At the r2SCAN+rVV10 on rescaled rev-vdW-DF2 geometries level, a single Mo-for-Sc substitution 2.6 Å under the mixed Al–Sc termination of Al₃Sc(111) (remark: the same calculation in rev-vdW-DF2 missed its lab check on pure metals; run without spin, though it may be magnetic) shows a substitutional energy of Mo at the Sc site (μ_Mo and μ_Sc from the pure solids) of 0.98 eV and an energy of segregation from the corresponding site 4.9 Å deep to this site (negative if favorable) of -0.45 eV. According to rev-vdW-DF2, a single bromine solute atom on a substitutional site 3.0 Å below the (10-10) surface of ruthenium (remark: this method missed its lab check on pure metals) has a formation energy of substitutional Br on the Ru site relative to HBr(g) − 1/2 H₂(g) and Ru(s) of 4.23 eV and an energy of segregation from the corresponding site 4.6 Å deep to this site (negative if favorable) of -0.01 eV. At the r2SCAN+rVV10 on rescaled rev-vdW-DF2 geometries level, Si in place of one Ti atom in the top plane of the Ti(0001) surface (remark: the same calculation in rev-vdW-DF2 missed its lab check on pure metals; magnetic, but relaxed without spin) shows a substitutional energy of Si at the Ti site (μ_Si and μ_Ti from the pure solids) of -2.28 eV and an energy of segregation from the corresponding site 4.5 Å deep to this site (negative if favorable) of -0.49 eV. At the r2SCAN+rVV10 on rescaled rev-vdW-DF2 geometries level, B in place of one Ir atom in the top plane of the Ir(111) surface (B relaxes off the site) (remark: the same calculation in rev-vdW-DF2 missed its lab check on pure metals) shows a substitutional incorporation energy (B source: gaseous BH₃ minus 3/2 H₂, Ir sink: crystalline Ir) of 0.03 eV and an energy of segregation from the corresponding site 4.4 Å deep to this site (negative if favorable) of -0.68 eV. At the BEEF-vdW on rescaled rev-vdW-DF2 geometries level, a single Si-on-Co antisite defect 4.3 Å under the CoSi(100) surface with Co/Si termination (remark: the same calculation in rev-vdW-DF2 missed its lab check on pure metals; the clean slab may be magnetic) shows a ΔE for host + Si(s) → host with Si replacing one Co + Co(s, ferromagnetic) of 2.54 eV. At the r2SCAN+rVV10 on rescaled rev-vdW-DF2 geometries level, a single C-for-Ru substitution 2.1 Å under the mixed Al–Ru termination of RuAl(110) (C shifts off the site during geometry optimization) (remark: the same calculation in rev-vdW-DF2 missed its lab check on pure metals; the slab may have a lower magnetic state) shows a ΔE for host + CH₄(g) → host with C in place of one Ru + 2 H₂(g) + Ru(s) of 3.43 eV and an energy of segregation from the corresponding site 4.2 Å deep to this site (negative if favorable) of -0.91 eV. According to BEEF-vdW on rescaled rev-vdW-DF2 geometries, Sn in place of one Mo atom 4.6 Å below the Mo(100) surface (remark: the same calculation in rev-vdW-DF2 missed its lab check on pure metals) has a substitutional energy of Sn at the Mo site (reference states: crystalline α-Sn and Mo) of 1.08 eV. At the BEEF-vdW on rescaled rev-vdW-DF2 geometries level, the Ge_Si defect in the topmost plane of the Si-terminated (021) surface of ZrSi₂ (axes c < a < b) (remark: the same calculation in rev-vdW-DF2 missed its lab check on pure metals) shows a substitutional energy of Ge at the Si site (μ_Ge and μ_Si from the pure solids) of -0.32 eV and an energy of segregation from the corresponding site 5.6 Å deep to this site (negative if favorable) of -0.57 eV. According to rev-vdW-DF2, Ge in place of one Pt atom 2.3 Å below the Pt(111) surface (remark: this method missed its lab check on pure metals) has a substitutional energy of Ge at the Pt site (μ_Ge and μ_Pt from the pure solids) of -1.00 eV and an energy of segregation from the corresponding site 4.6 Å deep to this site (negative if favorable) of -0.19 eV. At the BEEF-vdW on rescaled rev-vdW-DF2 geometries level, Si in place of one Ti atom 0.2 Å below the Si/Ti-terminated Ti5Si3(0001) surface (remark: the same calculation in rev-vdW-DF2 missed its lab check on pure metals; a whole plane shifted sideways, so it may depend on the slab's size) shows a substitutional energy of Si at the Ti site (μ_Si and μ_Ti from the pure solids) of 0.48 eV and an energy of segregation from the corresponding site 5.1 Å deep to this site (negative if favorable) of -1.87 eV. According to BEEF-vdW on rescaled rev-vdW-DF2 geometries, Ru in place of one Cu atom 3.7 Å below the Cu(110) surface (remark: the same calculation in rev-vdW-DF2 missed its lab check on pure metals) has a substitutional energy of Ru at the Cu site (μ_Ru and μ_Cu from the pure solids) of 0.86 eV. According to RPBE on r2SCAN geometries, Na on Ta's site in amorphous Ta50N32O18 (mean over sites) (remark: not checked against measurements; a learned potential made the glass) has a site-substitution energy against elemental bulk Na and Ta of 1.23 eV. According to RPBE on rescaled rev-vdW-DF2 geometries, a single hydrogen solute atom on a substitutional site 4.4 Å below the (110) surface of tungsten (H sits at the side of the vacancy, whose formation is included) (remark: the same calculation in rev-vdW-DF2 missed its lab check on pure metals) has a substitution energy (H taken from gaseous ½ H2, W returned to solid W) of 3.02 eV. According to BEEF-vdW on rescaled rev-vdW-DF2 geometries, Si in place of one Ti atom 4.2 Å below the Si-terminated C49-TiSi2(021) surface (axes a < c < b) (remark: the same calculation in rev-vdW-DF2 missed its lab check on pure metals; the real surface would probably be partly covered by its own adatoms) has a substitutional energy of Si at the Ti site (μ_Si and μ_Ti from the pure solids) of 4.48 eV. According to rev-vdW-DF2, a single Zr-for-Ir substitution 4.4 Å under the mixed Al–Ir termination of IrAl(110) (remark: this method missed its lab check on pure metals) has a substitutional energy of Zr at the Ir site (μ_Zr and μ_Ir from the pure solids) of 2.13 eV. At the r2SCAN+rVV10 on rescaled rev-vdW-DF2 geometries level, Br in place of one Co atom 4.1 Å below the Al/Co-terminated CoAl(110) surface (remark: the same calculation in rev-vdW-DF2 missed its lab check on pure metals; the slab may have a lower magnetic state) shows a substitutional defect formation energy E_f (Br source: gaseous HBr − ½ H₂, Co sink: ferromagnetic solid Co) of 6.27 eV.